Calculated properties

r2SCAN run on Fe2AlSi (Pm-3m) finished: average volume per atom = 10.8 A^3/atom
r2SCAN run on CaGa2Al4 (P42/mnm) finished: average volume per atom = 18.8 A^3/atom
r2SCAN run on Hf4PtGa (P4/mcc) finished: average volume per atom = 19.7 A^3/atom
r2SCAN run on K2PdPuO6 (I4/mmm) finished: average volume per atom = 15.2 A^3/atom